Computed values

surface reaction Al(C2H5)* + H* = Al* + C2H6* on the Al/Ir-terminated (110) facet of IrAl by rev-vdW-DF2 -> d_TS(Al-C), breaking bond 2.16 Å, TS C···H distance (bond formation) 1.43 Å, ν‡ (magnitude of the imaginary frequency, fixed slab) 1311 cm-1, net Bader charge of the adsorbate at the transition state 1.28 e, zero-point energy contribution to the forward activation barrier -0.03 eV
wurtzite ZnO (P63mc), Cu on Zn's site next to N on O's site, charge +2, spin 1, about Cs symmetry, nucleus: Zn with 4 O at 1.92 to 2.11 Å, 2.72 Å from the atom with the most spin, mean of 2 alike by r²SCAN on HSE06 geometries -> quadrupole coupling constant of ⁶⁷Zn 31.8 MHz, net spin within the atom's Voronoi cell 0.011 electrons
α-quartz SiO2 (P3221), C on Si's site next to interstitial O, in its lowest form at each charge by DD-r²SCAN (remark: not checked against measurements) -> relaxation volume ΔV_rel of the 0 charge state -7.1 Å³, dE_f/dε for biaxial strain in the (001) plane, tension positive, q = 0 48 meV/%, strain derivative of the defect formation energy for uniaxial stress along [100] (tensile strain positive), charge state 0, minimum over defect orientations -23 meV/%, maximum ∂E_form/∂ε over orientations, uniaxial tension along [100] with lateral relaxation, charge state 0 58 meV/%
clean Ru(0001), reaction Hf(NMe2)4 → Hf(NMe2)3* + NMe2* (Hf(NMe2)4 = tetrakis(dimethylamido)hafnium) at a full inhibitor layer of methanethiol (bound by MeSH → CH3S* + ½ H2; 6.3 per nm²), 1.57 nm² supercell by optB88-vdW//r²SCAN+rVV10 (remark: not checked against measurements; the inhibitors move aside, over an unknown barrier) -> ΔE, separated reactants → adsorbed products 1.16 eV
an extra Zn atom in hydrogenated amorphous silicon carbonitride (SiCN:H) with 39% H, charge +2, mean over cells' lowest sites by r²SCAN (remark: this method missed its lab check; the glass is a bond-switching model) -> shortest interatomic distance from Zn 1.80 Å
attack by the O atom of aqueous NH2OH on In2O3 (modeled by the In(OH)2(H2O)-OIn(OH)2(H2O) cluster) with rupture of the In–O bond, explicit solvation by 3 further H2O, 1 mol dm⁻³ etchant, mechanism in which the metal first coordinates the new ligand by r²SCAN-D4/SMD//B3LYP-D4 (remark: this method missed its lab check; includes the metal's uptake of water; the metal may hold too few waters; forms with a further bridge, which can be much lower, were left out) -> G_rel of the reactant complex (RC) at 25 °C, with the infinitely separated reactants set to zero -36.0 kJ mol⁻¹, Gibbs free energy of the first transition state (In-O bond formation) relative to the separated reactants at 25 °C -19.6 kJ mol⁻¹, G(first intermediate) − G(separated reactants) at 25 °C (intermediate with the bond intact and a new non-water group on the metal) -49.5 kJ mol⁻¹, G(INT2) − G(separated reactants) at 25 °C (bond intact, new non-aqua ligand on the metal) -54.2 kJ mol⁻¹, free energy of the third transition state (In-O bond breaking) with respect to the isolated reactants at 25 °C -23.1 kJ mol⁻¹, Gibbs energy ΔG of the post-reactive complex relative to the reactants at infinite separation (25 °C) -28.3 kJ mol⁻¹
amorphous gallium zinc oxide with an atomic Ga:Zn ratio of 1:2, Ga atom (bonded to 5 O at 1.84 to 2.01 Å), non-defective cell, melt-quench realization 1 by HSE06 on r²SCAN geometries (remark: such values missed their lab check; a learned potential made the glass) -> ⁷¹Ga quadrupolar coupling constant C_Q 10.8 MHz
HfO2 (polar orthorhombic Pca2₁) doped with Ni on 3.12% of the cation sublattice and charge-balanced by vacancies on 1.56% of O sites, stress-free, Hf31NiO63 SQS supercell, one configuration by r²SCAN (remark: not checked against measurements) -> Hill-averaged bulk modulus 213 GPa, Hill-averaged shear modulus 110 GPa
gas-phase reaction Al(CH3)3 + SiH(NH2)3 → AlH(CH3)2 + Si(CH3)(NH2)3, second reactant: a molecular model of a hydride on nitride; surface modeled: silicon nitride by ωB97X-D3(BJ) -> length of the new aluminum–hydrogen bond in the first reaction product 1.59 Å, BO_Mayer(Al–H) of the new bond in product 1 0.94, Hirshfeld charge of Al in the first product 0.55 e, interatomic distance R(Si-C) of the newly created bond in the second product 1.87 Å, Mayer bond order of the new Si-C bond in the second product 1.12, net charge on Si in the second product from Hirshfeld population analysis 0.45 e
neutral loss of NH2 on electron ionization of gaseous GeCl2(NH2) (products: GeCl2⁺ + NH2 + 2 e⁻) by r²SCAN-D4//ωB97X-D3(BJ) (remark: not checked against measurements) -> E_th (thermochemical, 0 K) 11.66 eV
InGaZnO4 in a low-density amorphous state at 5.53 g/cm³, In atom (bonded to 5 O; 2.70 Å from the defect) at an O vacancy (charge 0; the missing O was bonded to 3 In and 1 Ga; nearest metals In at 1.5 Å, Ga at 1.8 Å, In at 2.6 Å, In at 2.7 Å and Ga at 3.2 Å) by HSE06 on r²SCAN geometries (remark: such values missed their lab check, which had only other elements; a learned potential made the glass; includes a lasting rearrangement of the glass) -> quadrupole coupling constant C_Q of ¹¹⁵In -271 MHz
the gas-phase ion-pair formation e⁻ + AsH2(OiPr) → AsH(OiPr)⁺ + H⁻ + e⁻ by r²SCAN-D4//ωB97X-D3(BJ) (remark: not checked against measurements) -> E_th (thermochemical, 0 K) 9.88 eV
S grain-boundary diffusion in fcc Ag along the Σ5 (310)[001] symmetric tilt boundary by GGA-PBEsol (remark: the same calculation in r2SCAN missed its lab check) -> activation energy for diffusion along [001] (including any defect formation energy) 0.45 eV
interstitial H atom close to the interface between SiO2 and 4H-SiC(1-100), 0.1 Å into the 4H-SiC from interface 1, bonded to 1 O at charge +1, bonded to 1 O at charge -1 by HSE (remark: one site in one model; its depth differs with its charge; this method missed its lab check; includes rebonding) -> Franck–Condon level for 0 → +1 above the valence band top of 4H-SiC 0.06 eV, Franck-Condon relaxation energy in charge state +1 after the vertical transition from 0 2.08 eV, configuration coordinate displacement ΔQ for the +1/0 transition 9.2 amu^½ Å
third transition state in the aqueous cleavage of the Si-N bond of Si(OSiH3)2(OH)-NHSiH3 (a cluster model of silicon oxynitride) by OH⁻, 3 further explicit waters, etchant at 1 mol/L, associative path; at this point: Si-N breaks and H transfer by B3LYP-D4/C-PCM -> Si–N_LG distance (LG: leaving group) 2.103 Å, imaginary frequency magnitude 541 cm-1
hexagonal SrHg3 (No. 194), relaxed using the r2SCAN functional by GGA-PBEsol -> product of bulk resistivity and electron mean free path for current along a, with constant mean free path 15.2 ×10⁻¹⁶ Ω m², ρ₀λ product along c (constant mean free path approximation) 11.7 ×10⁻¹⁶ Ω m², resistivity times electron mean free path (same λ for all states, from the directional mean of the conductivity) 13.8 ×10⁻¹⁶ Ω m²